{"formula": "Hf2S2SeTe", "sg": "P3m1, No. 156", "case": "ε_biax = -1.2% in the (0001) plane", "xc": "PBE+D3(BJ)", "density of states N(E) averaged over approximately EF ± 0.2 eV [states/eV per atom]": 0.382, "elastic strain energy [meV/atom]": 3.450, "average in-plane stress (σxx + σyy)/2 (tensile > 0) [GPa]": -1.674}
{"formula": "Sb2GaP2As", "sg": "Imm2, No. 44", "case": "using the In2GaP2As cell parameters", "xc": "DFT-PBEsol", "density of states N(E) averaged over approximately EF ± 0.2 eV [states/eV per atom]": 0.565}
{"formula": "iridium monosilicide", "sg": "P63mc, No. 186", "xc": "WC", "density of states N(E) averaged over approximately EF ± 0.2 eV [states/eV per atom]": 0.514, "Fermi velocity averaged over the Fermi surface [10⁵ m/s]": 5.894}
{"formula": "V2SSe3", "sg": "P3m1, No. 156", "xc": "DFT-r2SCAN", "density of states N(E) averaged over approximately EF ± 0.2 eV [states/eV per atom]": 0.206, "DOS spin polarization near EF [%]": -43.70, "maximum atom-resolved spin moment [μ_B]": 0.971}
{"formula": "alpha-titanium", "case": "ε_biax = -0.8% in the (0001) plane", "xc": "vdW-DF-C09", "density of states N(E) averaged over approximately EF ± 0.2 eV [states/eV per atom]": 1.038, "Fermi velocity averaged over the Fermi surface [10⁵ m/s]": 2.811, "elastic strain energy [meV/atom]": 1.518, "average in-plane stress (σxx + σyy)/2 (tensile > 0) [GPa]": -1.838}
{"formula": "Hg2STe", "sg": "R3m, No. 160", "xc": "BLYP", "density of states N(E) averaged over approximately EF ± 0.2 eV [states/eV per atom]": 0.082}
{"formula": "Nb6InSn", "sg": "Pm-3, No. 200", "xc": "DFT-PBE", "density of states N(E) averaged over approximately EF ± 0.2 eV [states/eV per atom]": 1.464}
{"formula": "NbMoN2", "sg": "R-3m, No. 166", "xc": "DFT-r2SCAN", "density of states N(E) averaged over approximately EF ± 0.2 eV [states/eV per atom]": 0.662, "Fermi velocity averaged over the Fermi surface [10⁵ m/s]": 5.461}
{"formula": "rammelsbergite (nickel diarsenide)", "sg": "Pnnm, No. 58", "case": "ε_biax = +1.6% in the (001) plane", "xc": "DFT-PBE", "density of states N(E) averaged over approximately EF ± 0.2 eV [states/eV per atom]": 0.428, "elastic strain energy [meV/atom]": 5.071, "average in-plane stress (σxx + σyy)/2 (tensile > 0) [GPa]": 2.925}
{"formula": "V6GeAl", "sg": "Pm-3, No. 200", "xc": "DFT-PBEsol", "density of states N(E) averaged over approximately EF ± 0.2 eV [states/eV per atom]": 1.675, "DOS spin polarization near EF [%]": -5.45, "maximum atom-resolved spin moment [μ_B]": 0.148}
{"formula": "SrRuO3", "sg": "I4/mcm", "measured": "SrRuO3 (perovskite, Pnma): ordered moment = 1.4 μB (for Ru, neutron diffraction)", "xc": "rSCAN", "density of states N(E) averaged over approximately EF ± 0.2 eV [states/eV per atom]": 0.274, "DOS spin polarization near EF [%]": -79.05, "maximum atom-resolved spin moment [μ_B]": 1.472}
{"formula": "ScHfFe4", "sg": "F-43m, No. 216", "xc": "WC", "density of states N(E) averaged over approximately EF ± 0.2 eV [states/eV per atom]": 0.818, "DOS spin polarization near EF [%]": 20.56, "maximum atom-resolved spin moment [μ_B]": 1.651}
{"formula": "WSiC2", "sg": "P3m1, No. 156", "case": "ε_biax = +2.4% in the (10-10) plane", "xc": "DFT-PBE", "density of states N(E) averaged over approximately EF ± 0.2 eV [states/eV per atom]": 0.362, "elastic strain energy [meV/atom]": 19.65, "average in-plane stress (σxx + σyy)/2 (tensile > 0) [GPa]": 11.01}
{"formula": "TaAg", "sg": "P4/nmm, No. 129", "xc": "DFT-r2SCAN", "density of states N(E) averaged over approximately EF ± 0.2 eV [states/eV per atom]": 0.772, "Fermi velocity averaged over the Fermi surface [10⁵ m/s]": 4.428}
{"formula": "TaNbC2", "sg": "P-3m1, No. 164", "case": "using the TaMoC2 cell parameters", "xc": "DFT-PBE", "density of states N(E) averaged over approximately EF ± 0.2 eV [states/eV per atom]": 0.683, "Fermi velocity averaged over the Fermi surface [10⁵ m/s]": 3.594}
{"formula": "niobium phosphide", "sg": "P-6m2, No. 187", "xc": "revPBE", "density of states N(E) averaged over approximately EF ± 0.2 eV [states/eV per atom]": 0.253, "Fermi velocity averaged over the Fermi surface [10⁵ m/s]": 3.119}
{"formula": "Ag3Ni2In", "sg": "P-6m2, No. 187", "xc": "WC", "density of states N(E) averaged over approximately EF ± 0.2 eV [states/eV per atom]": 0.617}
{"formula": "TlSbGe2N4", "sg": "I-4, No. 82", "xc": "DFT-PBE", "density of states N(E) averaged over approximately EF ± 0.2 eV [states/eV per atom]": 0.433}
{"formula": "SrAl4", "sg": "I4/mmm, No. 139", "xc": "revPBE+D3(BJ)", "density of states N(E) averaged over approximately EF ± 0.2 eV [states/eV per atom]": 0.231}
{"formula": "TaMoS4", "sg": "P-6m2, No. 187", "case": "ε_biax = +1% in the (0001) plane", "xc": "PBE+D3(BJ)", "density of states N(E) averaged over approximately EF ± 0.2 eV [states/eV per atom]": 0.392, "elastic strain energy [meV/atom]": 2.954, "average in-plane stress (σxx + σyy)/2 (tensile > 0) [GPa]": 2.627}
{"formula": "divanadium nitride", "sg": "I41/amd, No. 141", "case": "using the Mo2N cell parameters", "xc": "PBE+rVV10L", "density of states N(E) averaged over approximately EF ± 0.2 eV [states/eV per atom]": 1.053}
{"formula": "WMo2CrN4", "sg": "P3m1, No. 156", "case": "ε_biax = -1% in the (0001) plane", "xc": "DFT-PBE", "remark": "doubtful", "density of states N(E) averaged over approximately EF ± 0.2 eV [states/eV per atom]": 0.480, "elastic strain energy [meV/atom]": 4.619, "average in-plane stress (σxx + σyy)/2 (tensile > 0) [GPa]": -7.377}
{"formula": "Zr2CN", "sg": "P4/mmm, No. 123", "case": "+3% strain along the [001] axis, no transverse cell relaxation", "xc": "DFT (LDA)", "density of states N(E) averaged over approximately EF ± 0.2 eV [states/eV per atom]": 0.256, "Fermi velocity averaged over the Fermi surface [10⁵ m/s]": 7.909, "elastic strain energy [meV/atom]": 17.25, "uniaxial stress σ (positive in tension) [GPa]": 14.52}
{"formula": "rhombohedral Sb", "sg": "R-3m", "case": "+2.4% uniaxial strain along [0001]", "xc": "DFT-PBEsol", "remark": "doubtful: the k-mesh, or the interpolation on it, may be too coarse", "density of states N(E) averaged over approximately EF ± 0.2 eV [states/eV per atom]": 0.086}